When MnPd$_{3}$Pt$_{2}$ in C2, monoclinic is calculated with HSE06 hybrid DFT (remark: not the ground state), the energy of formation is -0.41 eV/atom.
When SrRhZn in Pnma is calculated with DFT (PBEsol), the energy of formation is -0.29 eV/atom.